Calculated properties

| Crystal | System | Theory | Remark | Result |
|---|---|---|---|---|
| low-density a-InGaZnO4 (ρ = 5.24 g/cm³) | O atom (bonded to 1 In and 2 Ga; 3.82 Å from the defect) at interstitial H (charge +1; as a hydroxyl; nearest metals Ga at 2.4 Å, In at 2.6 Å, Zn at 3.2 Å, Zn at 3.4 Å and Ga at 3.8 Å) | r2SCAN | not checked against measurements; a learned potential made the glass; the structure isn't a minimum in HSE06; without the cell's charged background, about 0.2 eV higher per unit of positive charge; with the core hole its sign may differ | O 1s BE shift (initial state only) vs. mean O BE of the defect-free film 0.54 eV; change in the atom's initial-state O 1s binding energy on introducing the defect 0.50 eV |
| amorphous indium gallium zinc oxide (In:Ga:Zn = 2:1:1 in atomic ratio) with interstitial hydrogen | 171-atom sample no. 8 | r2SCAN | a learned potential made the glass; not checked against measurements | average energy across every O site relative to the most stable form found, +1 charge state 1.15 eV; spread (standard deviation) of the site energies over all O sites, charge state +1 0.40 eV |
| the gas-phase reaction AlMe2Cl(NHMe2) → AlMe2Cl + HNMe2 | - | CCSD(T)//PBE0-D3(BJ) | - | bond dissociation enthalpy, ΔH_298 137.6 kJ mol⁻¹ |
| breakdown of CHCHCHC already adsorbed on Co/Si-terminated CoSi(100) into CHCHC* and CH* | - | RPBE//rev-vdW-DF2 | - | activation energy from the adsorbed reactant 1.46 eV |
| 3-layer stack of InSe in AbbA BccB CbbC stacking | sites lettered from the bottom, anions in capitals | HSE06-D3(BJ) on r2SCAN+rVV10 geometries | not checked against measurements | electrostatic potential of the top vacuum region relative to the bottom one 0.0 mV; out-of-plane polarization P_2D (positive upward) 0.000 pC/m |
| cyclo[C(C(C)(CH2))CCHC(CH3)(O)CHCH]/Ru(10-11) adsorption system | - | optB88-vdW//rev-vdW-DF2 | the same calculation in rev-vdW-DF2 missed its lab check | E_form (ref. CH4(g), H2O(g), H2(g)) 8.41 eV |
| silicon (Si) | tin–nitrogen complex (Sn_Si–N_Si), charge 0, C3v symmetry | r2SCAN | - | average N–Si bond length (3 bonds of the defect N, 64-site supercell, single k-point) 1.892 Å; net spin magnetic moment 1 μB |
| pre-reactive complex of the abstraction GeCl2 + H → GeCl + HCl in the gas phase | doublet | ωB97X-D3(BJ) | - | molar entropy at 298 K and 1 bar referenced to the isolated reactants -99.6 J/(mol K); bond length d_Ge–H of the additional bond between the two reacting species 1.55 Å; MBO(Ge–H) for the additional bond between reactants 1 and 2 0.90; Hirshfeld charge of the first reactant fragment 0.03 e; excess of spin-up over spin-down electrons on the first reactant's atoms 0.89 |